Simulation summary

compound & symmetry & case & method & remark & result \\
\hline
Mn2ZnAl (110) & P4/mmm, no. 123 & film 7.7 angstroms in thickness & DFT (PBEsol) & - & mean nearest-neighbour distance 2.554 Å; height difference between the highest and lowest nuclei in the film 5.891 Å; min. internuclear distance 2.527 Å \\
W2CoPtP2 & Pmn21 & (100) surface, 5.9 Å film & DFT (PBE) & - & mean nearest-neighbour distance 2.317 Å; height difference between the highest and lowest nuclei in the film 4.603 Å; min. internuclear distance 2.215 Å \\
GeBi2Te4 & R3m, no. 160 & sheet, number of layers: 1 & rev-vdW-DF2 & - & mean nearest-neighbour distance 3.030 Å; vertical height h between the lowest and highest atoms 11.33 Å; unit-cell parameter a 4.307 Å \\
NiSi2 & Fm-3m & (111) surface, 15.7 Å film & DFT (PBE) & - & mean nearest-neighbour distance 2.344 Å; height difference between the highest and lowest nuclei in the film 13.95 Å; min. internuclear distance 2.325 Å \\
rock-salt MnO & Fm-3m & (110) surface, 4.7 Å film & DFT (PBE) & not the ground state & mean nearest-neighbour distance 2.124 Å; height difference between the highest and lowest nuclei in the film 3.029 Å; min. internuclear distance 2.064 Å \\
Pt2GeSi (100) & Pmma, no. 51 & film 5.0 angstroms in thickness & DFT (PBE) & - & mean nearest-neighbour distance 2.464 Å; height difference between the highest and lowest nuclei in the film 2.604 Å; min. internuclear distance 2.446 Å \\
rhombohedral GeTe (11-20) & - & film 22.9 angstroms in thickness & DFT (PBEsol) & - & mean nearest-neighbour distance 2.773 Å; height difference between the highest and lowest nuclei in the film 20.86 Å; min. internuclear distance 2.739 Å \\
SiGeN2O (100) & P2_1, no. 4 & film 19.3 angstroms in thickness & DFT (PBE) & - & mean nearest-neighbour distance 1.708 Å; height difference between the highest and lowest nuclei in the film 17.89 Å; min. internuclear distance 1.623 Å \\
BN & P-6m2 & sheet, 2 layers & rev-vdW-DF2 & - & mean nearest-neighbour distance 1.449 Å; vertical height h between the lowest and highest atoms 3.283 Å; average interlayer spacing 3.281 Å \\
RhCuAl4 (100) & I422, no. 97 & film 12.0 angstroms in thickness & DFT (PBEsol) & - & mean nearest-neighbour distance 2.492 Å; height difference between the highest and lowest nuclei in the film 10.49 Å; min. internuclear distance 2.448 Å \\
Ni2MnGa (100) & I4/mmm, no. 139 & film 5.6 angstroms in thickness & DFT (PBEsol) & - & mean nearest-neighbour distance 2.440 Å; height difference between the highest and lowest nuclei in the film 3.951 Å; min. internuclear distance 2.361 Å \\
ZrTiO4 (100) & I-4m2, no. 119 & film 3.9 angstroms in thickness & DFT (PBE) & - & mean nearest-neighbour distance 1.910 Å; height difference between the highest and lowest nuclei in the film 3.302 Å; min. internuclear distance 1.797 Å \\